compound, space group, case, theory, remark, result
Ti-Co-Al compound TiCo2Al2, I4/mmm, -, EAM (force field), -, average volume per atom 14.4 A^3/atom
iron fluoride FeF4, Cmmm, "+1.5% uniaxial strain along [100], other dimensions held", DFT-LDA, not the ground state, largest local spin magnetic moment μ_spin 3.086 μB
S5SeSr6, C2/m, -, DFT (PBEsol), without LO-TO splitting, highest-frequency Γ mode without LO–TO splitting 237 1/cm
Sr2Ge, Fm-3m, -1% uniaxial strain along [111], DFT (PBEsol), -, computed bandgap 0.24 eV